Formula  Space group  System  Method  Remark  Result
melilite-type Eu₂MgSi₂O₇  -  T/K = 600  r2SCAN  -  cubic forces at classical thermal displacements percent of harmonic 21; four phonon percent of heat carrying phonons scattering 16; tunnelling percent of conductivity 40
hexagonal Li₃P  -  holes in the valence band  HSE06 + spin-orbit coupling  -  highest power factor over relaxation time (300 K) 10 ×10¹⁰ W/(m K² s); highest power factor over relaxation time (600 K) 28 ×10¹⁰ W/(m K² s); highest power factor over relaxation time (900 K) 51 ×10¹⁰ W/(m K² s)
cubic ZnAl₂S₄  #227  holes in the valence band  r2SCAN + spin-orbit coupling  -  highest power factor over relaxation time (300 K) 42 ×10¹⁰ W/(m K² s); highest power factor over relaxation time (600 K) 77 ×10¹⁰ W/(m K² s); highest power factor over relaxation time (900 K) 99 ×10¹⁰ W/(m K² s)
BaLaCuS3  Pnma  -  r2SCAN + spin-orbit coupling  The undoped crystal's own electrons and holes change the coefficient by 10 μV/K or more up to 10¹⁸ per cm³ at 900 K, and the second set's often at heavier doping and lower temperature too. Those values hang on the gap, and on giving electrons and holes the same relaxation time. r2SCAN usually makes a gap too narrow. HSE06 gives these bands a gap of 1.92 eV  undoped carriers of each sign (900 K) 8.9e+16 per cm³